First-principles data

* substitutional nitrogen (N_O) near the interface in an amorphous HfO$_2$-on-InGa$_3$Zn$_2$O$_8$ stack, both layers amorphous, 0.6 Å into the amorphous InGa3Zn2O8 from interface 1: r²SCAN (remark: one site in one model; a metastable level in HSE06; the glass itself may hold the carrier; includes a wider rearrangement of the stack; the same calculation in HSE06 missed its lab check) ε(+4/+3) − E$_{VBM}$, a-InGa$_3$Zn$_2$O$_8$ 1.14 eV
* substitutional nitrogen (N_O) near the interface in an amorphous Al$_2$O$_3$-on-InGa$_3$Zn$_2$O$_8$ stack, both layers amorphous, 6.3 Å into the amorphous InGa3Zn2O8 from interface 1, at a site bonded to 1 Ga + 2 In + 1 Zn: HISS (remark: one site in one model; a metastable level in HSE06; the glass itself may hold the carrier; includes a wider rearrangement of the stack; not converged with the cell's size; its depth differs with its charge; the same calculation in HSE06 missed its lab check) ε(+2/+1) − E$_{VBM}$, a-InGa$_3$Zn$_2$O$_8$ 2.82 eV